formula & symmetry & case & functional & calculated VBM–CBM gap [eV] \\
\hline
Sc2AsTe & R-3m & +2% uniaxial strain along [11-20] & HSE06 hybrid DFT & 0.0 \\